Simulation summary

La3Cu3Sb4 (I-43d) | DFT-PBEsol | calculated lowest direct band-gap energy E_dir 0.307 eV